First-principles data

Q: What does LAK on r2SCAN geometries give for an O atom (bonded to 2 In and 2 Zn; 2.58 Å from the defect) at an O vacancy (charge +2; the missing O was bonded to 3 In and 1 Zn; nearest metals Zn at 2.1 Å, In at 2.2 Å, In at 2.8 Å, In at 2.9 Å and Ga at 3.1 Å) in amorphous indium gallium zinc oxide with an atomic ratio of In:Ga:Zn = 2:1:1 (remark: such values missed their lab check; a learned potential made the glass; includes a lasting rearrangement of the glass)?
A: The quadrupole coupling C_Q of ¹⁷O is -1.82 MHz.

Q: What does HSE06 ΔSCF on r2SCAN geometries give for the Bi_Si–C_Si pair in Si (charge -1, atom: C with 3 Si at 1.88 to 1.90 Å, part of the defect) (remark: such values missed their lab check; one k-point can split like atoms by about 0.3 eV)?
A: The core-level C 1s binding-energy shift (relative to C on Si's site at charge 0) is -2.08 eV.